Calculated properties

Task: estimate the LAK on r2SCAN geometries result for an O atom (bonded to 3 Ga at 1.83 to 2.08 Å) in Ga-Zn-O in the amorphous phase (Ga:Zn at. ratio 5:1) (defect-free, melt-quenched sample 7) (remark: such values missed their lab check; a learned potential made the glass).
Answer: quadrupole coupling C_Q of ¹⁷O 5.36 MHz

Task: estimate the LAK on r2SCAN geometries result for an O atom (bonded to 1 In and 2 Ga; 2.86 Å from the defect) at an O vacancy (charge +2; the missing O was bonded to 1 In and 2 Ga; nearest metals Ga at 2.2 Å, Ga at 2.4 Å, Ga at 2.8 Å, Ga at 2.8 Å and In at 2.9 Å) in In-Ga-O in the amorphous phase (In:Ga at. ratio 1:5) (remark: such values missed their lab check; a learned potential made the glass; the sign means little, as η is near 1).
Answer: quadrupole coupling C_Q of ¹⁷O 4.47 MHz

Q: What does a mean-field microkinetic model on r2SCAN+rVV10//rev-vdW-DF2 (worse than guessing on published processes) give for thermal ALD of Ru on Ru(10-11) from Ru(Me-amd)2(CO)2, then O2, then H2 (doses: 10 Pa for 2 s then 100 Pa for 10 s then 100 Pa for 10 s, with 5 s purges, Me-amd: N,N'-dimethylacetamidinate) (remark: this model missed its lab check; the precursor already loosens a ligand as it lands; the model has no sink for the precursor's carbon, so any that stays limits growth; saturation is unsure, as dense layers rebuild the surface)?
A: The lowest temperature of the ALD window (scanned from 50 to 400 °C) is 150 °C.

Q: What does r2SCAN+rVV10 give for the reaction ZrBr2* + F* + SiBr4(g) → ZrBr3* + SiFBr3(g) at the added Zr atom (originally bonded to 6 F) on β-phase ZrF4(100) with a single added ZrF4 unit (cell area 1.54 nm²) (remark: not checked against measurements; a state may be metastable)?
A: The reaction energy of the ligand's uptake is -0.25 eV.